Q: What does ωB97X-D3(BJ) give for gaseous AlOBr (name: bromooxoaluminium)?
A: The charge on the Al atom from Hirshfeld population analysis (HPA) is 0.67 e, the charge on the O atom from Hirshfeld population analysis (HPA) is -0.58 e and the charge on the Br atom from Hirshfeld population analysis (HPA) is -0.09 e.

Q: What does ωB97X-D3(BJ) give for gaseous AlMe3(OMe2) (name: (dimethyl ether)trimethylaluminium)?
A: The charge on the Al atom from Hirshfeld population analysis (HPA) is 0.43 e, the net charge on each methyl ligand from Hirshfeld population analysis is -0.24 e and the Hirshfeld charge on the dimethyl ether ligand is 0.30 e.